Computed values

Compound, Space group, System, Functional, Remark, Result
NaInSe2, I-42d, -, r²SCAN, -, electron effective mass m* 0.24 m_0
TiVCN, P4/mmm, -, SCAN, -, DOS near E_F (about ±0.4 eV) 0.510 states/eV per atom
HfTiTa2N4, Pmm2, superlattice with 1/1 periodicity, PET-MAD-S 1.6 (machine-learned potential), -, formation enthalpy -1.63 eV atom⁻¹
NiCoSi, Pnma, -, GGA-PBE, -, DOS near E_F (about ±0.4 eV) 0.702 states/eV per atom
Cu2AlInO4, P3m1, superlattice with 1/1 periodicity, LDA, doubtful: it includes the strain energy of another functional's geometry, formation enthalpy -1.47 eV atom⁻¹
Ca4P2O, I4/mmm, -, MACE-MPA-0 (machine-learned potential), -, atomic volume 22.2 Å³ per atom
ZnCdTe2, P-4m2, -, GGA-PBEsol, -, electron effective mass m* 0.07 m_0
Sb2SeTe2, -, "2D form, 2L, θ = 180°, Te atop Sb", HSE06@PBE, doubtful, conduction band minimum below the vacuum level 4.69 eV
BiSbSeTe2, -, "sheet, two layers, turned 180°, Te over Sb", PBE+D3(BJ), doubtful, IP 4.88 eV
MgCdCl4, C2/m, -, PBE+D3, -, electron effective mass m* 0.42 m_0
Ga2TeSe, -, "2D form, parallel bilayer, Te-on-Ga stacking", r²SCAN+rVV10, -, calculated E_g 1.27 eV
Fe2Co2PdPtNi2, R3m, superlattice with 1/1 periodicity, r²SCAN, -, DOS near E_F (about ±0.4 eV) 1.067 states/eV per atom; DOS spin polarization near E_F -71.47 %; maximum site-projected spin moment 3.064 μ_B